Calculated properties

SiN* + * → N* + Si* on Ru(10-15), with * a surface site
functional: rev-vdW-DF2
remark: not checked against measurements
energy change of the surface reaction, each species adsorbed on its own: -0.68 eV

SiHF3* → SiHF2* + F* on Mo(111)
functional: r2SCAN+rVV10//rev-vdW-DF2
remark: not checked against measurements
energy change of the surface reaction, each species adsorbed on its own: -1.98 eV